r2SCAN gives the neutral point defect Zn_Cd (site 1 of 2) in Mg₂Cd₂ZnTe₅ (space group No. 8) (30-atom cell) a mean outward displacement of first-shell atoms from the defect site of -0.153 Å and a greatest distance moved by any host atom of 0.160 Å. HSE06@PBE gives a (11-20)-oriented Cd₂SeTe surface (space group No. 156) (8.9 Å film) an E_vac − E_VBM of 6.03 eV.